{"formula": "bare α-Al2O3(0001)", "case": "intact adsorbed WF6, coverage 0.73 per nm²", "xc": "r²SCAN on r²SCAN+rVV10 geometries", "remark": "partly dissociated, with a bond stretched by over 18%; at best metastable, as a reacted form is lower; a bond of the surface opens", "shift of the vacuum level by the adsorbate (relative to the adsorbate-free surface) [eV]": 0.67}
{"formula": "amorphous SiO2 with 4.1 OH per nm²", "case": "adsorbed product of the step OH* + EtSH → SEt* + H2O, coverage 0.69 per nm²", "xc": "r²SCAN on r²SCAN+rVV10 geometries", "remark": "one small patch, and a learned potential made the glass; the surface is metastable, as it has a lower form; the product may have lower forms", "shift of the vacuum level by the adsorbate (relative to the adsorbate-free surface) [eV]": -0.08}
{"formula": "pristine p(2×2)-reconstructed Si(100) with buckled dimers", "case": "reacted F2 (split into 2 × F (on Si)), coverage 0.85 per nm²", "xc": "r²SCAN on r²SCAN+rVV10 geometries", "remark": "other products may be lower", "shift of the vacuum level by the adsorbate (relative to the adsorbate-free surface) [eV]": 0.31}